Simulation summary

According to r2SCAN, Mn4Ni3Pt in P4/mmm has a maximum magnetic moment on an individual atom of 3.89 μ_B, a saturation magnetization of 2.07 T, an absolute value of the spin polarization at EF of 9 % and an energetic preference for ferromagnetism over the lowest-lying alternative ordering of 5 meV per magnetic atom.
According to PBE, BaCoIO6 in P312 has a volumetric mass density of 5.23 g/cc, a formation energy ΔEcp relative to the most competing phases of -11 meV atom⁻¹ and a cohesive energy Ec of 4.21 eV/atom.
According to r2SCAN, LaPdAl2 in Cmcm has a magnetization M of 0.00 μB per atom.
According to PBE, CeZrV2Ge2 in P21/m has a volumetric mass density of 7.33 g/cc, a formation energy ΔEcp relative to the most competing phases of 42 meV atom⁻¹, a cohesive energy Ec of 5.35 eV/atom and a DOS at the Fermi level of 1.04 per eV per atom.
According to r2SCAN+rVV10, HBO2 in P3_2 has a magnetization M of 0.00 μB per atom.
According to r2SCAN+rVV10, chalcopyrite-type ZnGeP2 has a volumetric mass density of 4.21 g/cc, a formation energy ΔEcp relative to the most competing phases of -46 meV atom⁻¹ and a cohesive energy Ec of 3.49 eV/atom. Experiment gives it a density of 4.175 g/cm³ (chalcopyrite).
At the PBE level, FeCo2B in Cmcm shows a maximum magnetic moment on an individual atom of 2.35 μ_B, a saturation magnetization of 1.43 T, an absolute value of the spin polarization at EF of 55 % and an energetic preference for ferromagnetism over the lowest-lying alternative ordering of 49 meV per magnetic atom.
At the r2SCAN level, Na6ZnSn2 in C2/m shows a volumetric mass density of 2.90 g/cc, a formation energy ΔEcp relative to the most competing phases of -8 meV atom⁻¹ and a cohesive energy Ec of 1.83 eV/atom.
At the HSE06 level, Cs3Sn3Bi in P6_3 shows a theoretical smallest direct gap of 1.49 eV.
At the r2SCAN level, beta-Cu2P2O7 in C2/m shows a theoretical smallest direct gap of 1.62 eV.
According to r2SCAN, Sr2Mg15Al2 in R-3m has a volume of 24.8 Å³ per atom.
At the HSE06 level, ZrICl in C2/m shows a theoretical smallest direct gap of 1.06 eV.